{"formula": "orthorhombic ordered Rb2AgSb0.5P0.5", "sg": "No. 38", "xc": "HSE06", "calculated least direct gap [eV]": 1.83, "calculated band gap with spin-orbit coupling [eV]": 1.80, "calculated least direct gap with spin-orbit coupling [eV]": 1.80}